Calculated properties

Within r2SCAN+D3(BJ)-ATM, neutral v(Hf) in La2HfZrO7 in Imma (44-atom cell, μ_i = μ_i(pure element)) (remark: doubtful: it includes the strain energy of another functional's geometry) is found to have a ΔE_f of 18.26 eV.
Within DFT-PBEsol, neutral Sc(Ag) in Sc2AgSi2 in P4/mbm (30-atom cell, μ_i = μ_i(pure element)) is found to have a ΔE_f of -0.06 eV.
Within TM, neutral As(In) (site 3 of 6) in In6GaNAs6 in P1 (42-atom cell, μ_i = μ_i(pure element)) (remark: doubtful: it includes the strain energy of another functional's geometry) is found to have a ΔE_f of 1.60 eV.
Within r2SCAN+SOC, neutral v(Al) (next to 4 Al, 2 Ir and 8 Sc) in Sc4IrAl3 in Pmmm (32-atom cell, μ_i = μ_i(pure element)) is found to have a ΔE_f of 1.29 eV.
A neutral C interstitial in Ca6Pd2Ge in P31m (27-atom cell, from the pure elements) was studied in mBEEF (remark: doubtful: it includes the strain energy of another functional's geometry), where its ΔE_f equals 0.93 eV.
A neutral Ir vacancy in IrAl5 in I4/mcm (48-atom cell, Al-rich) was studied in rev-vdW-DF2 (remark: doubtful: it includes the strain energy of another functional's geometry), where its ΔE_f equals 1.02 eV.
Within r2SCAN+rVV10, neutral v(Mn) in YMnGe in Pnma (24-atom cell, μ_i = μ_i(pure element)) (remark: doubtful: it includes the strain energy of another functional's geometry) is found to have a ΔE_f of 1.06 eV.
A neutral S vacancy in Hf2SSe3 in P3m1 (24-atom cell, from the pure elements) was studied in revTPSS (remark: doubtful: it includes the strain energy of another functional's geometry), where its ΔE_f equals 4.19 eV.
Within PET-OMat-S (machine-learned potential), neutral H(i) in Ti5P3 in P6_3/mcm (supercell of 32 atoms, under phosphorus-rich conditions) is found to have a ΔE_f of -0.56 eV.
Within PET-OMAD-S (machine-learned potential), a neutral Ga-on-Al antisite (site 2 of 2) in Ga3AlAs4 in R3m (48-atom cell, from the pure elements) is found to have a ΔE_f of 0.24 eV.
Neutral v(Ga) (5-fold site) in La2Pt4NiGa3 in P-4m2 (30-atom cell, μ_i = μ_i(pure element)) was studied in optPBE-vdW (remark: doubtful: it includes the strain energy of another functional's geometry), where its ΔE_f equals 1.66 eV.
Within DFT-r2SCAN, neutral v(N) (site 4 of 6) in BaWN3 in P1 (30-atom cell, μ_i = μ_i(pure element)) is found to have a ΔE_f of 2.72 eV.
Within SevenNet-l3i5 (machine-learned potential), neutral v(Ti) (site 4 of 4) in ordered Hf0.5Ti4.5Ge3 in P312 (32-atom cell, μ_i = μ_i(pure element)) is found to have a ΔE_f of 2.20 eV.
Within r2SCAN+D3(BJ)-ATM, neutral v(Pt) (site 5 of 5) in ScPt12Sn3 in P4/mmm (32-atom cell, μ_i = μ_i(pure element)) is found to have a ΔE_f of 0.66 eV.
A neutral In-on-Ti antisite in Hf2Ti4In2C in I4/mmm (36-atom cell, from the pure elements) was studied in DFT-PBEsol, where its ΔE_f equals 1.02 eV.
Within PET-OMat-S (machine-learned potential), neutral v(Sr) in SrMg2Y in P4/mmm (32-atom cell, μ_i = μ_i(pure element)) is found to have a ΔE_f of 1.50 eV.
Within DFT-PBEsol, a neutral Pt vacancy (5-fold site) in Y2CrPt3Si4 in P-4m2 (30-atom cell, from the pure elements) is found to have a ΔE_f of 2.78 eV.
Neutral Sr(i) in Sr3PbTe4 in P4/mmm (32-atom cell, μ_i = μ_i(pure element)) was studied in DFT-PBEsol, where its ΔE_f equals -0.39 eV.
A neutral Y-on-Pd antisite (next to 8 Pd and 4 Y) in LaYPd6 in P4/mmm (32-atom cell, from the pure elements) was studied in DFT-r2SCAN (remark: doubtful), where its ΔE_f equals 0.61 eV.
Within optB88-vdW, a neutral Cd interstitial in CdSb2 in I4122 (24-atom cell, Cd-rich) (remark: doubtful: it includes the strain energy of another functional's geometry) is found to have a ΔE_f of 0.56 eV.
Within PET-OMat-S+D3(BJ) (machine-learned potential), neutral Zn(Mg) in MgZnSiO4 in Pmc2_1 (28-atom cell, μ_i = μ_i(pure element)) is found to have a ΔE_f of 2.97 eV.
Neutral v(Pd) (next to 12 Pd) in Pd7Ni in Fm-3m (supercell of 32 atoms, under nickel-rich conditions) was studied in DFT-r2SCAN, where its ΔE_f equals 1.25 eV.
A neutral Li interstitial in Cu2Ti3O8 in C2/m (26-atom cell, from the pure elements) was studied in WC (remark: not the ground state; doubtful: it includes the strain energy of another functional's geometry), where its ΔE_f equals -3.69 eV.
A neutral Ga-on-As antisite (next to 4 Ga) in Ga3BNAs3 in P1 (32-atom cell, from the pure elements) was studied in DFT-r2SCAN, where its ΔE_f equals 1.75 eV.
Within DFT-PBEsol, neutral Ga(Tl) (site 1 of 2) in YTl2GaI6 in R3 (30-atom cell, μ_i = μ_i(pure element)) is found to have a ΔE_f of 0.68 eV.
Neutral v(Br) (site 2 of 2) in ordered Cs0.5Na0.5PbBr3 in R3 (30-atom cell, μ_i = μ_i(pure element)) was studied in mBEEF (remark: doubtful: it includes the strain energy of another functional's geometry), where its ΔE_f equals 2.96 eV.
Within DFT-HSE06, a neutral K vacancy in KBe4As3 in P4/mmm (32-atom cell, from the pure elements) (remark: doubtful: it includes the strain energy of another functional's geometry) is found to have a ΔE_f of 2.18 eV.
Within optB86b-vdW, neutral Sb(As) (site 3 of 7) in ordered Ga0.875Al0.125As0.875Sb0.125 in R3m (48-atom cell, μ_i = μ_i(pure element)) (remark: doubtful: it includes the strain energy of another functional's geometry) is found to have a ΔE_f of 0.85 eV.
Within r2SCAN+D3(BJ), neutral Au(Mg) in MgAuF5 in P-1 (28-atom cell, μ_i = μ_i(pure element)) is found to have a ΔE_f of 9.17 eV.
Within DFT-PBEsol, neutral v(Ba) (next to 3 N) in Ba6PN2 in P-1 (36-atom cell, μ_i = μ_i(pure element)) (remark: doubtful: it relaxed to a cell whose proportions differ from the given one's by over 8%) is found to have a ΔE_f of 0.82 eV.
Neutral Pd(Pt) in MgPt2Pd8 in P-1 (33-atom cell, μ_i = μ_i(pure element)) was studied in DFT-PBEsol, where its ΔE_f equals 0.07 eV.
Neutral Cu(i) in Ta4CuTe4Se4 in I-4m2 (26-atom cell, μ_i = μ_i(pure element)) was studied in BEEF-vdW (remark: doubtful: it includes the strain energy of another functional's geometry), where its ΔE_f equals 0.51 eV.